trigonal Ti$_{5}$HfN$_{6}$ [P$\bar{3}$m1]
functional: HSE
theoretical E$_{gap}$: 0.00 eV

monoclinic SrMgAg$_{2}$Si$_{2}$ [C2/m]
functional: HISS
density of electronic states g(E) within roughly 0.4 eV on either side of the Fermi level: 0.323 states/eV per atom